DFT results

compound, symmetry, case, theory, remark, result
NbPCl, P-6m2, -, PBE+D3(BJ), -, unit-cell edge length a 3.254 Å; unit-cell edge length c 24.07 Å; density ρ 4.796 g/cm3; mean nearest-neighbor separation 2.497 Å; shortest bond length from Nb to its first coordination sphere 2.432 Å; longest Nb bond length in the first coordination shell 2.547 Å
In2GaSb3, P3m1, -, DFT (PBEsol), -, mean atomic volume 32.6 Å3/atom
K2MgFeF6, C2/m, -, HSE06 hybrid DFT, -, magnetic moment per atom 0.40 μB/atom
elpasolite K2LiFeF6, Fm-3m, -, r2SCAN meta-GGA, -, magnetic moment per atom 0.00 μB/atom
CoPdSbAs, Pmm2, -, PET-OMAD-S (machine-learned potential), -, mean atomic volume 16.7 Å3/atom
ilmenite-type lithium metaarsenate, -, (0001) in-plane biaxial strain of -0.8%, DFT (PBEsol), -, lowest optical-branch frequency at the BZ center (negative for an imaginary mode) 201.2 cm^-1; mean high-frequency relative permittivity 3.587; long-wavelength index of refraction (isotropic average) 1.894; optical anisotropy Δn (ne − no) -0.216
Cs3YV2O8, P-3m1, -, PBE+U, -, magnetic moment per atom 0.00 μB/atom
Ca2TiZrO6, P4/mmm, -, SevenNet-l3i5 (machine-learned potential), -, mean atomic volume 13.1 Å3/atom
Ge2Si3C5, P3m1, +1.5% biaxial strain in the (0001) plane, HSE06@PBE, -, calculated Eg^dir 4.207 eV
TaW3S2Se6, Pm, -, r2SCAN meta-GGA, doubtful: it includes the strain energy of another functional's geometry, heat of formation -0.71 eV per atom
ZrTi2NiSi4, Pm, -, PET-OMat-S (machine-learned potential), -, Voigt–Reuss–Hill shear modulus 60.11 GPa; polycrystalline Young's modulus (Hill) 157.7 GPa
ordered Sc0.5Ga0.5N, R-3m, uniaxial strain ∥ [11-20]: -3%, DFT (PBEsol), -, CBM effective mass 0.47 m_0
α-sodium disulfide, -, +3% axial strain along [11-20] at fixed cross-section, DFT (PBEsol), -, mean nearest-neighbor separation 2.514 Å; shortest bond length from Na to its first coordination sphere 2.851 Å; longest Na bond length in the first coordination shell 2.963 Å
Mg2CdZnO4, P4/mmm, +3% biaxial strain in the (001) plane, DFT-LDA, without LO-TO splitting, highest-frequency Γ mode without LO–TO splitting 649 cm^-1
PbAl2TiO6, P4/mmm, -, SCAN, -, calculated Eg^dir 1.107 eV
InGaAlP3, P3m1, -, PBE+D3, -, mean atomic volume 22.3 Å3/atom